BiMgVO5 (space group P21/c), Bi vacancy by r2SCAN with HSE06 band edges (remark: further charges may be stable) -> (2-/3-) defect level above the top of the valence band 1.88 eV, (2-/3-) defect level below the bottom of the conduction band 2.52 eV
RuP3 (space group P-1), Ru vacancy, site 2i at 0.27 0.07 0.63 by r2SCAN with HSE06 band edges (remark: further charges may be stable) -> (1-/2-) defect level above the top of the valence band 1.53 eV, (1-/2-) defect level below the bottom of the conduction band 0.40 eV